r²SCAN run on strontium titanium oxide (Pm-3m), cubic perovskite structure, in tension along [111], other stresses relaxed (remark: this method missed its lab check; in r2SCAN the structure is unstable, or nearly so, even before it's strained; another distortion may set in much earlier; run without spin, though a magnetic state lies lower at the highest stress; earlier instabilities weren't tested) finished: ideal tensile strength σ_ideal at the first Cauchy stress maximum = 61.1 GPa